Formula; Space group; Case; Functional; Remark; Result; measured
InTe2; P-3m1; -; r²SCAN+rVV10; -; ΔE_f -0.24 eV atom⁻¹; -
CuZn2AlTe4; I-42m, tetragonal; wavelength: 248; HSE06 with independent particles, at long wavelengths; -; "static refractive index (HSE06, independent-particle approximation) 2.69; long-wavelength birefringence in the independent-particle approximation with HSE06 bands 0.005"; -
cesium lead fluoride (CsPbF3); Amm2, orthorhombic; -; r²SCAN+rVV10; -; magnetic moment 0.00 μ_B/atom; -
CuSiPS; R3m, rhombohedral; -; r²SCAN+rVV10; -; ΔE_f -0.42 eV atom⁻¹; -
tin selenide (SnSe); R-3m, rhombohedral; -; r²SCAN+rVV10; -; "ρ 5.65 g/cm³; E_coh 3.50 eV atom⁻¹"; "SnSe (Pnma): cohesive energy 619 kJ/mol (heats of formation); SnSe (orthorhombic, Pnma): density 6.179 g/cm³ (300 K)"
MgThV2O8; Pc, monoclinic; -; r²SCAN+U; -; calculated E_gap 3.84 eV; -
YNiZnSi2; I-4m2; (110) surface, no spin; r2SCAN meta-GGA; -; surface formation energy 1.65 J m⁻²; -
K5(O2)Br3; C2/m; -; r²SCAN+rVV10; -; ΔE_f -1.64 eV atom⁻¹; -
V2O4F; C2/m, monoclinic; -; r²SCAN+U+rVV10; the magnetic order is undecided; "maximum atomic magnetic moment μ_max 0.67 Bohr magnetons; energetic preference for ferromagnetism over the lowest-lying alternative ordering -0.1 meV per magnetic atom"; -
NaHf(CN2)N; Cmme, orthorhombic; -; r2SCAN meta-GGA; -; ΔE_f -0.78 eV atom⁻¹; -
CsMo3S3; P63/m, hexagonal; -; optB86b-vdW; -; ΔE_f -0.90 eV atom⁻¹; -
ScTiBe2Ge2; P-3m1, trigonal; spin-orbit: if heavy; r2SCAN meta-GGA; -; "minimum over directions of the phonon-limited resistivity ρ at 300 K (r2SCAN, with SOC correction if any) 17.82 uOhm cm; r2SCAN electrical resistivity anisotropy ratio (max/min, including any SOC correction) 1.27; Ziman resistivity ρ_e-ph at T = 77 K (r²SCAN plus SOC correction, if any) 1.86 uOhm cm; d ln ρ_e-ph/dT at T = 300 K (r2SCAN, SOC-corrected where applicable) 0.406 % per K; τ_Drude (300 K, r2SCAN, SOC-corrected where applicable) 15.7 fs; ħω_p (r2SCAN, incl. any SOC correction) 4.04 eV"; -